Calculated properties

According to r²SCAN, Sc5Se6S2 (space group P21) has a bulk modulus B of 46 GPa. According to HSE06+D3, Cd$_2$GeS$_4$ (space group I$\bar{4}$) has a calculated band gap E$_g$ of 2.9 eV.